DFT results

According to B3LYP-D4/C-PCM with no outer waters, [Hf(C10H12N2O8)(H2O)2] in aqueous solution (dodecahedral, singlet, ligand bound by 2 amine N and 4 carboxyl O; ligand, in any protonation state: ethylenediaminetetraacetate) has a shortest bond length from Hf to the ligand's carboxyl O of 2.116 Å, a longest bond length from Hf to the ligand's carboxyl O of 2.143 Å, a bond length from Hf to the ligand's amine N of 2.459 Å, a shortest bond length from Hf to water of 2.310 Å and a longest bond length from Hf to water of 2.316 Å.
According to B3LYP-D4/C-PCM with no outer waters, the [Hf(C3H2O4)(H2O)6]2+ cation in aqueous media (square antiprismatic, singlet, ligand bound by 2 carboxyl O; ligand, in any protonation state: malonate) has a shortest bond length from Hf to the ligand's carboxyl O of 2.076 Å, a longest bond length from Hf to the ligand's carboxyl O of 2.092 Å, a shortest bond length from Hf to water of 2.239 Å and a longest bond length from Hf to water of 2.303 Å.